Formula  Space group  Case  Functional  ΔHf [eV atom⁻¹]
Ta3HfYbGe4  No. 2  NSP calculation  DFT-r2SCAN  -0.61
FeMgSiO4  No. 74  -  DFT-r2SCAN  -2.52
Ni3CoMg4Si4  No. 6  -  DFT-r2SCAN  -0.41
Ca3AlSb3  Cmce  -  r²SCAN+rVV10  -0.99